First-principles data

With r2SCAN on HSE06 geometries, we obtain for substitutional cobalt on the gallium site (Co_Ga) in zinc-blende gallium arsenide (charge -1, spin 3/2, about Td symmetry, nucleus: As with 4 Ga at 2.45 to 2.46 Å, 10.12 Å from the atom with the most spin, mean of 12 alike) a quadrupole coupling eQVzz/h of ⁷⁵As of -1.56 MHz and a net spin on the atom (in its Voronoi cell) of 0.003 electrons.